First-principles data

crystal  space group  method  depth of the valence band maximum below the vacuum level in semilocal DFT [eV]  EA (semi-local DFT) [eV]
rhombohedral Al4C3 (11-20) surface  R-3m  r2SCAN  4.73  3.02